Simulation summary

At the SevenNet-0 (machine-learned potential) level, L21 AlCo2Ta ((001) in-plane biaxial strain of -2.25%) (remark: without LO-TO splitting) shows a top optical phonon of 236 cm⁻¹.